First-principles data

We ran RPBE on a Si dangling bond back-bonded to two O atoms and one Si atom near the SiO2/Si0.75Ge0.25(110) interface (Si0.75Ge0.25 strained to Si) (1.4 Å into the amorphous SiO2 from interface 1, total charge 0, reaction: Si• + NH3 → Si-NH2 + H) (remark: one path at one site in one model; the released atom ends up bonded, not free; an end point may not be fully relaxed; not checked against measurements) and found that its energy of the initial state with respect to the neutral dangling bond plus free NH3 is 1.03 eV.
We ran RPBE on a Si dangling bond (backed by two Si and one O) near the interface of SiO2 on Si(001) (1.2 Å into the Si from interface 1, total charge 0, reaction: Si• + NH3 → Si-NH2 + H) (remark: one path at one site in one model; the released atom ends up bonded, not free; an end point may not be fully relaxed; not checked against measurements) and found that its energy of the initial state with respect to the neutral dangling bond plus free NH3 is 0.63 eV.
When a near-interface C dangling bond (top-layer C_Si, three C–C back bonds) in model 4 of polar-face 4H-SiC/SiO2 (0.9 Å into the 4H-SiC from interface 1, the Si face, (0001), of 4H-SiC against SiO2, total charge 0, reaction: among the atoms of C• + NH3, a step that breaks Si-N and forms C-N) is calculated with LC-ωPBE (remark: one path at one site in one model; not checked against measurements), the energy of the initial state with respect to the neutral dangling bond plus free NH3 is 0.41 eV.